First-principles data

compound & case & functional & remark & result \\
\hline
oxygen vacancy near the a-ZrO$_2$/a-SiO$_2$ interface & 0.3 Å from interface 1 in a-ZrO$_2$, coordinated by 1 Si and 1 Zr & HISS & one site in one model; a lower structure may be missing; the same calculation in HSE06 missed its lab check & defect effective U parameter centered on charge state +1 -1.59 eV \\
interstitial O in amorphous In-Ga-Zn oxide (In:Ga:Zn = 2:1:2) & at a site where it rests at charge 0 as a peroxide ion, with O bonded to Zn at 2.00 Å, In at 2.14 Å, and O bonded to Zn at 1.93 Å, In at 2.27 Å & HSE06 (relaxed in HSE06) & a learned potential made the glass; not checked against measurements, and a related check on crystals missed; one site in one model & effective U parameter (correlation energy) -0.88 eV \\
N on O's site in amorphous In-Ga-Zn oxide (In:Ga:Zn = 5:1:6) & at an O site originally bonded to Zn at 1.97 Å, In at 2.05 Å, In at 2.12 Å, Zn at 2.33 Å & DFT (r2SCAN) & a learned potential made the glass; not checked against measurements, and a related check on crystals missed; a single hole may be bound too weakly; one site in one model & effective U parameter (correlation energy) 0.06 eV \\
N_O defect in a-In-Ga-Zn-O with a cation ratio of In:Ga:Zn = 3:1:1 & O site with initial bond lengths O–Zn = 1.96, 2.06, 2.14 Å and O–In = 2.08 Å & DD-PBE0 & a learned potential made the glass; not checked against measurements, and a related check on crystals missed; a single hole may be bound too weakly; one site in one model & effective U parameter (correlation energy) 0.42 eV \\
N on O's site in amorphous Ga2O3 & at an O site originally bonded to Ga at 1.86 Å, Ga at 1.86 Å, Ga at 1.91 Å & HSE06 (relaxed in HSE06) & a learned potential made the glass; not checked against measurements, and a related check on crystals missed; one site in one model; includes a lasting rearrangement of the glass & effective U parameter (correlation energy) -1.29 eV \\
+2 charge state of a peroxide created by self-trapping of holes in a-In-Ga-O (In-to-Ga ratio of 1 to 1) & on atoms up to a few Å from a valence-band-edge O atom initially bound to Ga at 1.87 Å and to In at 2.04 and 2.23 Å & DD-PBE0 & a learned potential made the glass; not checked against measurements, and a related check on crystals missed; a single hole may be bound too weakly; one site in one model; a lower form of another sort isn't counted & effective U parameter (correlation energy) -0.80 eV \\
an interstitial O2 molecule in amorphous InGaZnO4 of low density (5.53 g/cm³) & at a site beside a void where it rests at charge 0 as a triplet O2 molecule, with O bonded to no metal, and O bonded to no metal & HISS & a learned potential made the glass; not checked against measurements, and a related check on crystals missed; one site in one model; includes a lasting rearrangement of the glass & effective U parameter (correlation energy) 0.05 eV \\
N_O defect in a-In-Ga-Zn-O with a cation ratio of In:Ga:Zn = 2:3:1 & where the host O had one 1.87 Å bond to Ga and two bonds to In of 2.12 and 2.14 Å & DFT (r2SCAN) & a learned potential made the glass; not checked against measurements, and a related check on crystals missed; a single hole may be bound too weakly; one site in one model & effective U parameter (correlation energy) -0.07 eV \\
N on O's site in amorphous In-Ga oxide (In:Ga = 3:1) & at an O site originally bonded to In at 2.13 Å, In at 2.21 Å, In at 2.31 Å, In at 2.64 Å & DFT (r2SCAN) & a learned potential made the glass; not checked against measurements, and a related check on crystals missed; a single hole may be bound too weakly; one site in one model & effective U parameter (correlation energy) 0.70 eV \\
C dangling bond (backed by three Si, a C adatom over a second-layer C) near the interface of SiO2 on the polar faces of 4H-SiC & 0.4 Å into a-SiO$_2$ from interface 1 (a-SiO$_2$ on Si-face (0001) 4H-SiC) & DFT (r2SCAN) & one site in one model; the same calculation in HSE06 missed its lab check & defect effective U parameter centered on charge state 0 0.84 eV \\
interstitial hydrogen near the interface between amorphous SiO$_2$ and the underlying amorphous InGaZnO$_4$ & host a-InGaZnO$_4$, depth from interface 1: 0.9 Å, bonded neighbors: 1 O at q = +1, 2 Ga at q = -1 & hybrid DFT (HSE06) & one site in one model; this method missed its lab check & defect effective U parameter centered on charge state 0 -4.19 eV \\
interstitial H near the interface of Al2O3 on Si(001) & 0.2 Å into the Si from interface 2, the lower (001) face of Si against Al2O3, bonded to 1 O at charge +1, bonded to 1 Si at charge -1 & hybrid DFT (HSE06) & one site in one model; this method missed its lab check & defect effective U parameter centered on charge state 0 -0.56 eV \\
N vacancy near the Si$_3$N$_4$/Al$_{0.25}$Ga$_{0.75}$N interface, polar faces of Al$_{0.25}$Ga$_{0.75}$N & Al$_{0.25}$Ga$_{0.75}$N(000$\bar{1}$)/a-Si$_3$N$_4$, N face, interface 2, 4.0 Å into a-Si$_3$N$_4$, site coordinated by 3 Si & HISS & one site in one model; the same calculation in HSE06 missed its lab check & defect effective U parameter centered on charge state +1 2.35 eV \\
intact O$_2$ molecule in the interstitial space of amorphous In–Ga–Zn oxide (In/Ga/Zn = 1/4/1) & void-adjacent site where it sits as triplet O$_2$ in charge state 0, neither O bonded to a metal & HISS & a learned potential made the glass; not checked against measurements, and a related check on crystals missed; one site in one model & effective U parameter (correlation energy) 0.48 eV \\
O vacancy near an interface of the HfO$_2$/SiO$_2$/Si(110) stack & in a-SiO$_2$, 2.5 Å from the Si(110)/SiO$_2$ interface (top Si face, interface 1), site bonded to 2 Si & HISS & one site in one model; not converged with the cell's size; the same calculation in HSE06 missed its lab check & defect effective U parameter centered on charge state +1 -3.42 eV \\
In on As's site near the interface of Al2O3 on In-terminated InAs(001) & 5.1 Å into the InAs from interface 1, the upper cation-terminated (001) face of InAs against Al2O3, at a site bonded to 4 In & DFT (r2SCAN) & one site in one model; the same calculation in HSE06 missed its lab check & defect effective U parameter centered on charge state -1 0.30 eV \\
H interstitial close to the Si(001)/Si$_4$O$_5$N$_2$ interface & Δz = 0.1 Å into Si from interface 1, 1 N bonded in the +1 state, 1 Si in the -1 state & DFT (r2SCAN) & one site in one model; the same calculation in HSE06 missed its lab check & defect effective U parameter centered on charge state 0 -0.81 eV \\
N on O's site in amorphous In-Ga-Zn oxide (In:Ga:Zn = 4:1:1) & at an O site originally bonded to Ga at 2.07 Å, In at 2.18 Å, In at 2.19 Å, In at 2.20 Å & HSE06 (relaxed in HSE06) & a learned potential made the glass; not checked against measurements, and a related check on crystals missed; one site in one model & effective U parameter (correlation energy) 0.16 eV \\
Si vacancy near the interface of HfO2/SiO2 on Si0.75Ge0.25(001) strained to Si & 7.3 Å into the Si0.75Ge0.25 from interface 1, the upper (001) face of Si0.75Ge0.25 against SiO2, at a site bonded to 2 Ge + 2 Si & TASK & one site in one model; not converged with the cell's size; the same calculation in HSE06 missed its lab check & defect effective U parameter centered on charge state -1 0.41 eV \\
self-trapped holes (a peroxide at charge +2) in amorphous In-Ga-Zn oxide (In:Ga:Zn = 3:1:2) & mean over sites at the top of the valence band & HSE06 (relaxed in HSE06) & a learned potential made the glass; not checked against measurements, and a related check on crystals missed & effective U parameter (correlation energy) -0.48 eV \\
an O vacancy near the interface of amorphous Al2O3 on amorphous InGaZnO4 & 3.1 Å into the amorphous Al2O3 from interface 2, at a site bonded to 3 Al & TASK & one site in one model; not converged with the cell's size; a lower structure may be missing; the same calculation in HSE06 missed its lab check & defect effective U parameter centered on charge state +1 -0.45 eV \\
interstitial H near the interface of Al2O3 on Al0.25Ga0.75N(0001) & 3.8 Å into the amorphous Al2O3 from interface 1, the Ga face, (0001), of Al0.25Ga0.75N against Al2O3, bonded to 1 O at charge +1, bonded to 2 Al at charge -1 & DFT (r2SCAN) & one site in one model; its depth differs with its charge; the same calculation in HSE06 missed its lab check & defect effective U parameter centered on charge state 0 -2.91 eV \\
O interstitial in amorphous Ga-Zn-O (Ga:Zn = 1:5) & site whose q = 0 relaxed structure is a peroxide, cation distances 1.93 Å (Zn) and 1.95 Å (Zn) for one O, 1.95 Å (Zn) and 1.98 Å (Ga) for the other & DD-PBE0 & a learned potential made the glass; not checked against measurements, and a related check on crystals missed; a single hole may be bound too weakly; one site in one model & effective U parameter (correlation energy) -1.29 eV \\
interstitial O in a non-crystalline In-Ga-Zn mixed oxide (In:Ga:Zn = 10:1:1 by moles of metal) & site geometry at q = 0: peroxide, O(1)–In 2.23, 2.25 Å, O(2)–Zn 1.97 Å, O(2)–In 2.26, 2.41 Å & HSE06 (relaxed in HSE06) & a learned potential made the glass; not checked against measurements, and a related check on crystals missed; one site in one model & effective U parameter (correlation energy) -0.46 eV \\